Simulation summary

Task: estimate the DFT-r2SCAN result for Hf2ZnGa (space group Fm-3m).
Answer: density ρ 11.43 g/cm^3, mean nearest-neighbor separation 2.853 Å, cell parameter a 6.589 Å and ⟨d⟩ from the Zn site to its 8 NNs 2.853 Å

Q: What does optB88-vdW give for Pt2S2SeTe (space group Pm) (+0.75% shear strain between [010] and [100])?
A: The density of states within about 0.2 eV of the Fermi energy is 0.191 states/eV per atom, the E(ε) − E(0) is 0.102 meV per atom and the shearing stress is 0.202 GPa.

Task: estimate the r2SCAN+D3(BJ)-ATM result for Zn2AlBiO6 (space group R3).
Answer: calculated band gap 1.42 eV

Q: What does DFT (LDA) give for HfZrZnIn (space group P4mm)?
A: The density of states within about 0.2 eV of the Fermi energy is 0.777 states/eV per atom and the avg. Fermi velocity v_F is 3.300 10⁵ m/s.

Q: What does DFT-r2SCAN give for AlGa3SnAs2Se (space group Cm)?
A: The highest phonon frequency at q = 0 for the cell used in the calculation is 347.7 cm⁻¹ and the energy of mixing ΔE_mix (reference states: Ga4SnAs2Se and Al4SnAs2Se, both in space group I-42m) is -0.616 meV per atom.

Task: estimate the DFT-r2SCAN result for ordered AlP0.4As0.6 (space group Imm2) (remark: doubtful).
Answer: electron band mass 0.33 m_0

Task: estimate the LDA+SOC result for cadmoselite (cadmium(II) selenide) (ε_biax = +2% in the (10-10) plane) (remark: doubtful: the gap is so narrow that the bands may be crossed or inverted).
Answer: calculated minimum direct energy gap 0.132 eV
In experiments on unstrained CdSe (P63mc), the band gap is 1.74 eV (300 K).

Task: estimate the PBEsol on HSE06 bands with spin–orbit coupling result for CdZnS2 (space group P3m1) (-1% biaxial strain in the (0001) plane).
Answer: isotropic average of the electron mobility at T = 300 K 392.0 cm2/V·s, electron mobility (strain-plane average, 300 K) 371.9 cm2/V·s, 300 K electron mobility, perpendicular to the plane of strain 432.1 cm2/V·s, one-third of the trace of the hole mobility tensor at 300 K 26.98 cm2/V·s, average hole drift mobility in the plane of strain at 300 K 30.60 cm2/V·s and μ_h (300 K, perpendicular to the strained plane) 19.75 cm2/V·s